Computed values

Calculations on CaPS3 (C2/m) with MS-B86bl yield a threshold energy for strong absorption (10 per micrometer) of 4.144 eV, a R(589 nm) of 16.28 %, a refractive index at 589 nm of 2.353, an imaginary part of the refractive index at 589 nm of 0.000, a refractive index at 193 nm of 2.081 and an imaginary part of the refractive index at 193 nm of 1.494.
With DFT-PBEsol, we obtain for cesium potassium sulfide (CsKS) (Pnma) a threshold energy for strong absorption (10 per micrometer) of 3.475 eV, a R(589 nm) of 14.47 %, a refractive index at 589 nm of 2.228, an imaginary part of the refractive index at 589 nm of 0.000, a refractive index at 193 nm of 1.357 and an imaginary part of the refractive index at 193 nm of 1.170.
With r2SCAN+D3(BJ), we obtain for montroydite (HgO) a threshold energy for strong absorption (10 per micrometer) of 2.821 eV, a R(589 nm) of 21.65 %, a refractive index at 589 nm of 2.717, an imaginary part of the refractive index at 589 nm of 0.236, a refractive index at 193 nm of 1.824 and an imaginary part of the refractive index at 193 nm of 1.062. As measured, HgO (Pnma) has a refractive index of 2.5 (montroydite, at 589 nm).
With DFT-PBEsol, we obtain for yttrium scandium niobium oxide (YScNb2O8) (I-4) a threshold energy for strong absorption (10 per micrometer) of 3.980 eV, a R(589 nm) of 18.42 %, a refractive index at 589 nm of 2.504, an imaginary part of the refractive index at 589 nm of 0.000, a refractive index at 193 nm of 2.719 and an imaginary part of the refractive index at 193 nm of 1.307.
With r2SCANh, we obtain for Mg2Sn3GeO6 (Cm) a threshold energy for strong absorption (10 per micrometer) of 3.186 eV, a R(589 nm) of 16.11 %, a refractive index at 589 nm of 2.341, an imaginary part of the refractive index at 589 nm of 0.000, a refractive index at 193 nm of 1.683 and an imaginary part of the refractive index at 193 nm of 1.266.
With DFT-HSE06, we obtain for CdAl4SbAs3Se (Pm) a threshold energy for strong absorption (10 per micrometer) of 3.065 eV, a R(589 nm) of 28.69 %, a refractive index at 589 nm of 3.307, an imaginary part of the refractive index at 589 nm of 0.019, a refractive index at 193 nm of 1.571 and an imaginary part of the refractive index at 193 nm of 2.755.
With HLE17, we obtain for Ba2RaAl3Si3H3 (R3) a threshold energy for strong absorption (10 per micrometer) of 1.875 eV, a R(589 nm) of 40.76 %, a refractive index at 589 nm of 4.282, an imaginary part of the refractive index at 589 nm of 1.008, a refractive index at 193 nm of 0.907 and an imaginary part of the refractive index at 193 nm of 1.677.
With DD-RSH-CAM, we obtain for Sn4MgZnO6 (Pm) a threshold energy for strong absorption (10 per micrometer) of 2.595 eV, a R(589 nm) of 19.31 %, a refractive index at 589 nm of 2.568, an imaginary part of the refractive index at 589 nm of 0.000, a refractive index at 193 nm of 1.659 and an imaginary part of the refractive index at 193 nm of 0.997.
With HSE06+D3, we obtain for TiHf2S3Se3 (R3) a threshold energy for strong absorption (10 per micrometer) of 1.994 eV, a R(589 nm) of 37.05 %, a refractive index at 589 nm of 3.974, an imaginary part of the refractive index at 589 nm of 0.713, a refractive index at 193 nm of 2.125 and an imaginary part of the refractive index at 193 nm of 1.560.
Calculations on TeSeO4 (Ima2) with DFT-HSE06 yield a threshold energy for strong absorption (10 per micrometer) of 4.243 eV, a R(589 nm) of 12.99 %, a refractive index at 589 nm of 2.127, an imaginary part of the refractive index at 589 nm of 0.000, a refractive index at 193 nm of 2.200 and an imaginary part of the refractive index at 193 nm of 1.325.
With M06-SX, we obtain for cesium rhodium oxide (Cs4RhO4) (C2/m) a threshold energy for strong absorption (10 per micrometer) of 3.698 eV, a R(589 nm) of 11.24 %, a refractive index at 589 nm of 2.009, an imaginary part of the refractive index at 589 nm of 0.000, a refractive index at 193 nm of 2.049 and an imaginary part of the refractive index at 193 nm of 0.319.
Calculations on Na3TeF (Pm-3m) with DFT-r2SCAN yield a threshold energy for strong absorption (10 per micrometer) of 4.015 eV, a R(589 nm) of 12.42 %, a refractive index at 589 nm of 2.088, an imaginary part of the refractive index at 589 nm of 0.000 and a refractive index at 193 nm of 1.833.
With DFT-PBEsol, we obtain for tantalum niobium vanadium oxide (Ta2NbVO10) (P-4m2) a threshold energy for strong absorption (10 per micrometer) of 3.004 eV, a R(589 nm) of 20.29 %, a refractive index at 589 nm of 2.639, an imaginary part of the refractive index at 589 nm of 0.005, a refractive index at 193 nm of 1.649 and an imaginary part of the refractive index at 193 nm of 1.482.
Calculations on SnSi3 (P1) with r2SCAN+rVV10 yield a threshold energy for strong absorption (10 per micrometer) of 1.581 eV, a R(589 nm) of 57.18 %, a refractive index at 589 nm of 6.243, an imaginary part of the refractive index at 589 nm of 2.420, a refractive index at 193 nm of 0.826 and an imaginary part of the refractive index at 193 nm of 2.621.
With RS-DDH, we obtain for Ba2N6BrCl (Pm) a threshold energy for strong absorption (10 per micrometer) of 6.802 eV, a R(589 nm) of 8.462 %, a refractive index at 589 nm of 1.821, an imaginary part of the refractive index at 589 nm of 0.000, a refractive index at 193 nm of 2.413 and an imaginary part of the refractive index at 193 nm of 0.001.
Calculations on FeOs3In12 (Amm2) with rSCAN yield a threshold energy for strong absorption (10 per micrometer) of 1.018 eV, a R(589 nm) of 46.81 %, a refractive index at 589 nm of 4.770, an imaginary part of the refractive index at 589 nm of 1.605, a refractive index at 193 nm of 0.933 and an imaginary part of the refractive index at 193 nm of 2.507.
Calculations on Ir3RhP8 (P1) with GW (G₀W₀@r2SCAN) yield a threshold energy for strong absorption (10 per micrometer) of 2.190 eV, a R(589 nm) of 41.71 %, a refractive index at 589 nm of 4.625, an imaginary part of the refractive index at 589 nm of 0.307, a refractive index at 193 nm of 2.240 and an imaginary part of the refractive index at 193 nm of 2.655.
Calculations on lithium rhodium selenide (LiRhSe2) (P-3m1) with rVV10 yield a threshold energy for strong absorption (10 per micrometer) of 0.803 eV, a R(589 nm) of 49.88 %, an imaginary part of the refractive index at 589 nm of 2.750 and a refractive index at 193 nm of 1.498.
With DFT-PBEsol, we obtain for copper hafnium sulfide (Cu2HfS3) (P21/m) a threshold energy for strong absorption (10 per micrometer) of 1.810 eV, a R(589 nm) of 38.94 %, a refractive index at 589 nm of 3.951, an imaginary part of the refractive index at 589 nm of 1.171, a refractive index at 193 nm of 2.158 and an imaginary part of the refractive index at 193 nm of 1.605.
With DFT-HSE06, we obtain for HgZn3Cd2S3Se3 (Cm) a threshold energy for strong absorption (10 per micrometer) of 3.134 eV, a refractive index at 193 nm of 2.803 and an imaginary part of the refractive index at 193 nm of 1.612.
With DFT-r2SCAN, we obtain for Au4K2AsPSe8 (P222) a threshold energy for strong absorption (10 per micrometer) of 2.248 eV, a R(589 nm) of 26.09 %, a refractive index at 589 nm of 3.030, an imaginary part of the refractive index at 589 nm of 0.397, a refractive index at 193 nm of 2.018 and an imaginary part of the refractive index at 193 nm of 1.511.
With DFT-r2SCAN, we obtain for SiN (Pnnm) a threshold energy for strong absorption (10 per micrometer) of 3.657 eV, a R(589 nm) of 15.51 %, a refractive index at 589 nm of 2.300, an imaginary part of the refractive index at 589 nm of 0.000, a refractive index at 193 nm of 2.193 and an imaginary part of the refractive index at 193 nm of 0.744. In the lab, SiN (phase not stated) shows a refractive index of 2.2 (at 1550 nm, LPCVD film, nominal composition).
Calculations on wurtzite BeO (P63mc) with DFT-r2SCAN yield a threshold energy for strong absorption (10 per micrometer) of 8.746 eV, a R(589 nm) of 6.535 %, a refractive index at 589 nm of 1.687, an imaginary part of the refractive index at 589 nm of 0.000, a refractive index at 193 nm of 1.813 and an imaginary part of the refractive index at 193 nm of 0.000. Measurements on it find a refractive index of 1.719 (hexagonal, 293 K).
Calculations on SiSbTe3 (R-3) with HSEsol yield a threshold energy for strong absorption (10 per micrometer) of 1.506 eV, a R(589 nm) of 53.72 %, a refractive index at 589 nm of 5.322, an imaginary part of the refractive index at 589 nm of 2.456, a refractive index at 193 nm of 1.221 and an imaginary part of the refractive index at 193 nm of 2.259.
With DFT-r2SCAN, we obtain for Ga2B2As3Sb (P1) a threshold energy for strong absorption (10 per micrometer) of 2.327 eV, a R(589 nm) of 36.61 %, a refractive index at 589 nm of 4.042, an imaginary part of the refractive index at 589 nm of 0.293, a refractive index at 193 nm of 1.437 and an imaginary part of the refractive index at 193 nm of 2.930.
With DFT-PBEsol, we obtain for intermetallic FeIn3 (P42/mnm) a threshold energy for strong absorption (10 per micrometer) of 0.610 eV, a R(589 nm) of 52.36 %, a refractive index at 589 nm of 5.381, a refractive index at 193 nm of 0.545 and an imaginary part of the refractive index at 193 nm of 2.310.
With DFT-r2SCAN, we obtain for indium tantalum oxide (InTaO4) (C2/m) a threshold energy for strong absorption (10 per micrometer) of 5.015 eV, a R(589 nm) of 11.76 %, a refractive index at 589 nm of 2.044, an imaginary part of the refractive index at 589 nm of 0.000 and a refractive index at 193 nm of 2.202.
With mTASK, we obtain for TlHg2CsTe2Se2 (C2) a threshold energy for strong absorption (10 per micrometer) of 2.382 eV, a R(589 nm) of 22.81 %, a refractive index at 589 nm of 2.829, an imaginary part of the refractive index at 589 nm of 0.007, a refractive index at 193 nm of 1.495 and an imaginary part of the refractive index at 193 nm of 0.861.
With DFT-PBEsol, we obtain for ordered Hf0.5Zr0.5O2 (Pmn21) a threshold energy for strong absorption (10 per micrometer) of 4.809 eV, a R(589 nm) of 19.04 %, a refractive index at 589 nm of 2.548, an imaginary part of the refractive index at 589 nm of 0.000, a refractive index at 193 nm of 3.325 and an imaginary part of the refractive index at 193 nm of 1.231.
With rMS-RPBEl, we obtain for cotunnite HfO2 (Pnma) a threshold energy for strong absorption (10 per micrometer) of 5.389 eV, a R(589 nm) of 16.93 %, a refractive index at 589 nm of 2.398, an imaginary part of the refractive index at 589 nm of 0.000, a refractive index at 193 nm of 3.316 and an imaginary part of the refractive index at 193 nm of 0.874. In experiments on HfO2 (phase not stated), the refractive index is 1.95 (infrared).
Calculations on Ca4H3F5 (P-43m) with DFT-r2SCAN yield a threshold energy for strong absorption (10 per micrometer) of 5.737 eV, a R(589 nm) of 5.717 %, a refractive index at 589 nm of 1.629, an imaginary part of the refractive index at 589 nm of 0.000, a refractive index at 193 nm of 1.467 and an imaginary part of the refractive index at 193 nm of 0.432.
Calculations on Mg3SnSTe3 (Cm) with OFR2 yield a threshold energy for strong absorption (10 per micrometer) of 1.666 eV, a R(589 nm) of 38.33 %, a refractive index at 589 nm of 3.744, an imaginary part of the refractive index at 589 nm of 1.333, a refractive index at 193 nm of 1.518 and an imaginary part of the refractive index at 193 nm of 2.390.